First-principles data

formula & space group & functional & remark & ΔE_mix vs. Amm2 Mg₂CdZnSe₄ and Amm2 Mg₂CdZnS₄ [meV atom⁻¹] \\
\hline
Mg2CdZnSe3S & Amm2 & r²SCAN+D3(BJ)-ATM & doubtful: it includes the strain energy of another functional's geometry & -4.340 \\
ZnCdMg₂Se₂S₂ & Amm2, no. 38 & HSE06 & - & 8.059 \\